When chalcopyrite CuAlS2 (+6.75% [100]/[001] shear strain) is calculated with sX-LDA, the calculated lowest direct bandgap is 3.073 eV. Measurements on unstrained CuAlS2 (chalcopyrite, I-42d) find a band gap of 3.5 eV (298 K).
When Nb5B6 (No. 65) ((100) in-plane biaxial strain of -2.4%) is calculated with PET-OMAD-S (machine-learned potential), the strain energy is 21.11 meV per atom and the mean in-plane normal stress in the tension-positive convention is -13.91 GPa.
We ran hybrid DFT (HSE06) on Cu4PbSiS4Se2 (No. 8) (biaxially strained by -3.6% in the (001) plane, cell otherwise fixed) (remark: doubtful) and found that its calculated energy band gap is 0.22 eV.
When PtTa2S2Se4 (No. 156) (with the lattice vectors of HfTa2S2Se4) is calculated with r²SCAN+D3(BJ), the calculated energy band gap is 0.00 eV.
We ran PBEsol+D3(BJ) on Zn3Al4Ga (No. 166) and found that its electronic DOS in a window of about ±0.2 eV centered on the Fermi energy is 0.342 states/eV per atom.
When FeNi8Cu2 (No. 12) is calculated with r²SCAN-L (remark: doubtful: it includes the strain energy of another functional's geometry), the formation energy from the elements is 0.00 eV atom⁻¹.
We ran hybrid DFT (HSE06) on ZnSiP2 (No. 33) (uniaxial ε_[100] = +1.5%, ε_⊥ = 0) and found that its absorption edge at α = 10 μm⁻¹ is 3.424 eV, its reflectivity R(λ = 589 nm) is 26.57 %, its refractive index n (λ = 589 nm) is 3.128, its extinction coefficient k at 589 nm is 0.000, its refractive index n (λ = 193 nm) is 2.221 and its extinction coefficient k at 193 nm is 2.651. In the lab, unstrained ZnSiP2 (I-42d) shows a refractive index of 3.06 (at 900 nm, in the basal plane, 300 K).
We ran MACE-MPA-0 (machine-learned potential) on HgSnZn2Te4 (No. 12) and found that its lowest zone-center optical phonon frequency (negative if imaginary) is 19.37 cm⁻¹.
When Ca2SnO4 (No. 139) is calculated with SevenNet-l3i5 (machine-learned potential), the formation energy from the elements is -2.34 eV atom⁻¹.
We ran rev-vdW-DF2 on NbReTe4 (No. 59) (remark: doubtful) and found that its harmonic average of the effective mass of holes over crystal directions is 2.695 m_0.
We ran hybrid DFT (HSE06) on Co2Fe5Ni5 (No. 12) and found that its calculated energy band gap is 0.00 eV.
We ran Stillinger-Weber (force field) on beta-HgS (F-43m) (-3.6% uniaxial strain along [111]) and found that its strain energy is 7.825 meV per atom and its uniaxial tensile stress (negative in compression) is -2.701 GPa.